DFT results

According to transition-state theory on HSE06-D3(BJ)//r²SCAN+rVV10, the reaction C8H17S* + H2O → OctSH + OH* at a full inhibitor layer of 1-octanethiol (bound by OctSH + OH* → C8H17S* + H2O; 4.2 per nm²) on amorphous HfO2 with 6.7 OH/nm² (1.19 nm² cell, gas at 10 Pa) (remark: r2SCAN+rVV10 missed its lab check on layers' densities and losses; one patch of a glass that a learned potential made) has an Ea(from adsorbed state, 250 °C) in the Arrhenius rate law of 0.78 eV, a common logarithm of the forward reaction rate coefficient (per second, from the adsorbed state) at 250 °C of 5.1, a log10 of the reverse rate constant in s⁻¹ at 250 °C of 2.5, an Arrhenius activation energy for desorption of the gaseous product at 250 °C of 1.53 eV, a lg(k_des/s⁻¹) for gaseous product desorption, T = 250 °C of 5.6 and a log10 of the reaction probability at 250 °C of -2.9.